DFT results

r2SCAN on HSE06 geometries run on wurtzite AlN, N_i defect, charge 0, spin 1/2, about Cs symmetry, nucleus: Al with 4 N at 1.83 to 1.88 Å, 1.83 Å from the atom with the most spin (remark: the isotropic part lacks core polarization) finished: ²⁷Al Fermi contact coupling A_iso = -24.4 MHz, ²⁷Al dipolar hyperfine coupling b (A∥ = a_iso + 2b) = 0.57 MHz
PBEsol on HSE06 geometries run on α-Al2O3 (R-3c), Fe_i defect, charge -1, spin 1/2, about C1 symmetry, nucleus: Al with 4 O at 1.78 to 2.20 Å and 1 Fe at 2.14 Å, 2.14 Å from the atom with the most spin (remark: this charge is never the stable one; the isotropic part lacks core polarization) finished: ²⁷Al Fermi contact coupling A_iso = -134 MHz, ²⁷Al dipolar hyperfine coupling b (A∥ = a_iso + 2b) = -1.79 MHz